DFT results

[HISS] rhombohedral AcOH [R-3m, rhombohedral], neutral actinium-site vacancy (VAc), 24-atom cell: calculated widest DOS gap near the Fermi level E_F = 3.657 eV, calculated energy separation between the highest filled and lowest empty states = 0.480 eV, net spin magnetisation per cell = 3 Bohr magnetons, largest local magnetic moment (spin contribution) = 0.617 Bohr magnetons
[HSE06] tetragonal K4H3F [I4/mmm, tetragonal]: calculated energy band gap = 4.85 eV
[PBEsol] Fe2PtPdNi2 [P4/mmm]: B_0 = 219 GPa
[HSE06] tetragonal RhGa4 [P-421c, tetragonal], (001) facet, 13.0 Å film (remark: doubtful: it includes the strain energy of another functional's geometry): γ_surf = 1.12 J m⁻²